First-principles data

rev-vdW-DF2 gives subsurface O interstitial at the Al-terminated Al3Ta(110) surface (O coverage 10.0 atoms/nm² (7 per cell), most weakly bound atom at its most stable site 2.15–5 Å below the surface, the rest staying adsorbed) an O local vibrational mode (LVM) frequency, lowest of three, host frozen of 285 cm-1, a vibrational wavenumber of O in the frozen host (intermediate mode of three) of 358 cm-1 and an O vibrational frequency (highest of three modes, frozen lattice) of 477 cm-1.